First-principles data

r2SCAN run on La3Lu5Ni8 intermetallic in Pm-3m, #221 finished: formation energy = -0.3 eV atom⁻¹
PBE run on A15 Nb3Al in Pm-3n, (110) surface finished: surface energy σ = 2.1 J/m^2